Calculated properties

Within r2SCAN+rVV10, InScS₂ [#166] is found to have a largest principal effective mass of holes of 0.67 m₀, an energy separation between the highest and second-highest valence bands at the VBM k-point of 1.52 eV, a minimum splitting between the top two valence bands near the VBM of 1.42 eV and an energy separation between the VBM and the opposite-spin valence band edge of 0.00 eV.

Ta₃HgO₇F₃ [#38] was studied in a calculation of effective masses (r2SCAN on HSE06's structure, without spin-orbit coupling) (remark: or more), where its largest principal effective mass of holes equals 50 m₀.